Computed values

Within DFT (r2SCAN), the (110) face of cubic Ge₃Y₄ (I4̄3d) (terminated by Ge over YGe) is found to have a workfunction of 4.1 eV.
Within DFT (r2SCAN), the (0001) surface of ScAuAl4Ge2 (R-3m) (ending in half a plane of Sc over Ge) is found to have a workfunction of 2.5 eV.
Within DFT (r2SCAN), the (210) face of tetragonal B₂Ir₅Mg₂Ti (P4/mbm) (terminated by Mg over TiIr₃) is found to have a workfunction of 3.9 eV.
Within DFT (r2SCAN), the (100) surface of YSc2AlC (P4/mmm) (ending in YScC over ScAl) is found to have a workfunction of 3.1 eV.
The (001) face of tetragonal Sc₂Si₄V₃ (P4₁2₁2) (terminated by a half layer of V over Sc) was studied in DFT (r2SCAN), where its workfunction equals 3.7 eV.
The (001) face of orthorhombic CoPd₅ (Cmmm) (terminated by 3 Pd over CoPd₂) was studied in DFT (r2SCAN), where its workfunction equals 5.0 eV.
The (001) face of orthorhombic AlCu (Pmma) (terminated by Al over Cu) was studied in DFT (r2SCAN), where its workfunction equals 4.4 eV.
The (001) face of orthorhombic Ba₂In₄PdPt (Amm2) (terminated by Ba over 2 In and Pd) was studied in DFT (r2SCAN), where its workfunction equals 2.2 eV.
The (210) surface of ScHf3N4 (Pm-3m) (ending in Hf2N2 over ScHfN2) was studied in DFT (r2SCAN), where its workfunction equals 2.5 eV.
The (112̄1) face of hexagonal PbPdYb (P6̄2m) (terminated by a half layer of Pd over 2 Pd) was studied in DFT (r2SCAN), where its workfunction equals 3.6 eV.
Within DFT (r2SCAN), the (112̄1) face of hexagonal AuInLa (P6̄2m) (terminated by a half layer of AuIn over La) is found to have a workfunction of 3.5 eV.
The (110) face of tetragonal InNi₂Sc₂ (P4/mbm) (terminated by 2 In over Sc) was studied in DFT (r2SCAN), where its workfunction equals 4.4 eV.